DFT results

crystal  symmetry  system  method  remark  result
VMo2WTe8  Pmm2, no. 25  tellurium-site iodine (site 3 of 4), sublattice concentration 1/16  hybrid DFT (HSE06)  -  net spin moment of the cell 1 μB; largest spin moment on one atom 1.800 μB
Zr3TaC2  P-3m1  -  r2SCAN+SOC  -  density of states within about 0.4 eV of the Fermi level 0.691 states/eV per atom; energy of mixing from Ta2C and Zr2C in the P-3m1 structure 38.41 meV/atom
AlTiLa3S7  P63, no. 173  sulfur-site bromine (site 3 of 3), sublattice concentration 1/14  r2SCAN+rVV10  doubtful: it includes the strain energy of another functional's geometry  substitution energy 0.51 eV
BaBF5(100) surface  Pmn21, no. 31  thickness t = 12.4 Å  DFT (PBEsol)  -  electron affinity 1.48 eV